We ran transition-state theory on r²SCAN-D4//PBE0-D3(BJ) on the gas-phase reaction Ni(acac)2 + HF → NiF(acac) + Hacac (acac: acetylacetonato) (remark: not checked against measurements; the saddle lies below the separated products; a ground state's spin is unsure; the program warned about an electronic state; the products need a change of spin; the barrier from the reactants' complex may be much higher) and found that its log10 of the pseudo-first-order rate constant in s⁻¹ at 100 Pa of co-reactant and 200 °C is -1.1, its log10 of the pseudo-first-order rate constant in s⁻¹ at 100 Pa of co-reactant and 300 °C is -0.3 and its log10 of the pseudo-first-order rate constant in s⁻¹ at 100 Pa of co-reactant and 400 °C is 0.2.
When the gas-phase reaction WCl4 + NH3 → WCl3(NH2) + HCl is calculated with transition-state theory on ωB97M(2)//PBE0-D3(BJ) (remark: not checked against measurements; the barrier from the reactants' complex may be much higher), the log10 of the pseudo-first-order rate constant in s⁻¹ at 100 Pa of co-reactant and 200 °C is -1.8, the log10 of the pseudo-first-order rate constant in s⁻¹ at 100 Pa of co-reactant and 300 °C is -0.8 and the log10 of the pseudo-first-order rate constant in s⁻¹ at 100 Pa of co-reactant and 400 °C is -0.1.